Calculated properties

## W3MoS6Te2 (P-6m2), neutral Te-on-W antisite (next to 6 S), 36-atom cell
GAM results
theoretical ε(lowest unoccupied) − ε(highest occupied): 0.000 eV